Computed values

At the RPBE ΔSCF on r2SCAN+rVV10 geometries level, a surface Rh atom (bonded to 9 Rh, and to N of the adsorbate; 0.1 Å above the adsorbate-free surface's top heavy atom; one of 3 alike) beside intact adsorbed NO on clean Rh(111) (adsorbed at a surface density of 1.01 × 10¹⁴ per cm²) shows a core-level Rh 3d5/2 binding energy (from the Fermi level, calibrated to one measured line) of 306.99 eV and a core-level Rh 3d5/2 binding-energy shift (relative to the substrate's own line) of -0.23 eV.